Calculated properties

With DFT-r2SCAN, we obtain for RbHf7Nb2N10 (P-6m2) an equilibrium crystal shape (ECS) elongation of 1, an area fraction of the dominant facet family in the Wulff shape of 60 %, a formation energy ΔE_f for a 5 nm crystallite of -1.494 eV/atom and an equilibrium morphology sphericity of 0.73.
Calculations on Al12 Eu2 Mn5 (R-3m) with DFT-r2SCAN yield an equilibrium crystal shape (ECS) elongation of 1, a flatness of the minimum-surface-energy crystal shape of 1.07, an area fraction of the dominant facet family in the Wulff shape of 38 %, an area-weighted mean surface energy from the Wulff construction of 1.25 J/m², a formation energy ΔE_f for a 5 nm crystallite of -0.151 eV/atom and an equilibrium morphology sphericity of 0.96.